First-principles data

According to HISS, monoclinic ordered In0.5Al0.5Se (Cc) has a theoretical band gap of 1.27 eV.
According to HISS, the (10-11) surface of Ca2SF2 (P-3m1) (9.0 Å film) has a theoretical band gap of 1.96 eV.
At the HSEsol level, the (010) surface of Ti3Ru3Ni2Al2 (Amm2) (4.1 Å film) shows a theoretical band gap of 0.00 eV.
According to DFT (r2SCAN), Tl4Cr2F2I3Cl3 (C2) (remark: doubtful) has a theoretical band gap of 0.82 eV.
According to hybrid DFT (HSE06), the (11-20) surface of TlMnAsI6 (P312) (11.0 Å film) has a theoretical band gap of 2.42 eV.
According to HISS, the (100) surface of Ag2SnS2Te (Cmc21) (18.4 Å film) has a theoretical band gap of 2.04 eV.
At the DFT (r2SCAN) level, monoclinic Au3Rb2CsSbAs (Cm) shows a theoretical band gap of 1.36 eV.
At the DFT (r2SCAN) level, the (111) surface of Mg6Bi2N (Fm-3m) (10.4 Å film) (remark: doubtful: the gap is so narrow that the bands may be crossed or inverted) shows a theoretical band gap of 0.13 eV.
At the HISS+SOC level, monoclinic Ga2InP3 (C2) shows a theoretical band gap of 2.51 eV.
According to DFT (r2SCAN), the tetragonal CuNi2Hf (100) surface (I4/mmm) (7.5-Å-thick slab) has a theoretical band gap of 0.00 eV.
At the hybrid DFT (HSE06) level, the trigonal Ga2Ni3Mn (11-20) surface (P-3m1) (8.1-Å-thick slab) shows a theoretical band gap of 0.00 eV.
At the TM level, the tetragonal TaZrScO6 (100) surface (P42nm) (7.2-Å-thick slab) shows a theoretical band gap of 3.47 eV.